DFT results

clean Ru(0001) surface, reaction HfCp(NMe2)3 → C11H22HfN3* + H* (by C-H scission; HfCp(NMe2)3 = (cyclopentadienyl)tris(dimethylamido)hafnium) at a full inhibitor layer of 2,2,6,6-tetramethyl-3,5-heptanedione (enol) (bound by Hthd → C11H19O2* + ½ H2; 1.9 per nm²), less one molecule per cell,, surface cell area 1.57 nm² by r2SCAN+rVV10 (remark: the inhibitors move aside, over an unknown barrier) -> Bader charge of the reacting Ru atom at the transition state 0.06 e, Bader charge of the reacting C atom at the transition state -0.30 e, Bader charge of the reacting H atom at the transition state -0.02 e